First-principles data

According to r2SCAN+rVV10, bis(ethylcyclopentadienyl)ruthenium adsorbed on a full inhibitor layer of butyltrihydroxysilane (bound by Si(nBu)(OH)3 → SiC4H11O3* + H*; 2.8 per nm²), less one molecule per cell, on methylated amorphous SiO2 (a model of SiOCH), with 2.8 Si-CH3 and 1.4 OH per nm² (1.45 nm² cell) (remark: not checked against measurements; one patch of a glass that a learned potential made; the slab may have a lower form) has an energy change on adsorption of the intact molecule (negative if bound) of -0.90 eV.